At the HSEsol level, a rhenium atom occupying a titanium lattice site (Re_Ti) in AlB2-type titanium diboride (P6/mmm) (1 in 8) shows a density of states within about 0.4 eV of the Fermi energy of 0.195 states/eV per atom.
According to PBEsol, a scandium atom occupying an yttrium lattice site (Sc_Y) in tetragonal yttrium disilicide (1 in 10) has a density of states within about 0.4 eV of the Fermi energy of 0.410 states/eV per atom.
At the TASK level, Ti5Mo3Al4N4 (P3m1) shows a density of states within about 0.4 eV of the Fermi energy of 0.473 states/eV per atom.
At the optB86b-vdW level, NbWS3Te (Pmm2) shows a density of states within about 0.4 eV of the Fermi energy of 0.470 states/eV per atom.
According to WC, a neutral platinum vacancy (V_Pt) in Mg4Rh2PtAu (R-3m) (32-atom cell) has a density of states within about 0.4 eV of the Fermi energy of 0.290 states/eV per atom.
At the HISS level, MnFe4Ni15 (P4/mmm) shows a density of states within about 0.4 eV of the Fermi energy of 0.131 states/eV per atom, a spin polarisation near the Fermi level of 39.43 % and a highest spin magnetic moment among all atomic sites of 4.069 Bohr magnetons.
According to rVV10, a lutetium atom occupying a hafnium lattice site (Lu_Hf) (next to 4 S, 1 Se and 1 Te) in Hf5S6Se2Te2 (Cm) (1 in 10) (remark: doubtful: it relaxed to a cell whose proportions differ from the given one's by over 8%) has a density of states within about 0.4 eV of the Fermi energy of 0.115 states/eV per atom.
At the r2SCAN level, Cu3InO6 (Cmmm) shows a density of states within about 0.4 eV of the Fermi energy of 0.194 states/eV per atom, a spin polarisation near the Fermi level of -22.66 % and a highest spin magnetic moment among all atomic sites of 0.969 Bohr magnetons.
At the r²SCAN+D3(BJ) level, neutral tellurium on the sulfur site (Te_S) (site 2 of 7) in W3VS7Te (P3m1) (36-atom cell) shows a density of states within about 0.4 eV of the Fermi energy of 0.118 states/eV per atom, a spin polarisation near the Fermi level of -51.37 %, a net spin magnetisation per cell of 2.998 Bohr magnetons and a highest spin magnetic moment among all atomic sites of 0.897 Bohr magnetons.
At the rev-vdW-DF2 level, Cs2AgPbBr6 (I4/m) shows a density of states within about 0.4 eV of the Fermi energy of 0.181 states/eV per atom.
According to HSE06, a neutral B interstitial in PdCo7Si2Ge2 (Pm) (24-atom cell) has a density of states within about 0.4 eV of the Fermi energy of 0.253 states/eV per atom, a spin polarisation near the Fermi level of -1.04 %, a net spin magnetisation per cell of 13.15 Bohr magnetons and a highest spin magnetic moment among all atomic sites of 1.622 Bohr magnetons.
According to PBEsol, a neutral Ag vacancy (site 1 of 3) in Ag5Al3 (C2/m) (24-atom cell) has a density of states within about 0.4 eV of the Fermi energy of 0.262 states/eV per atom.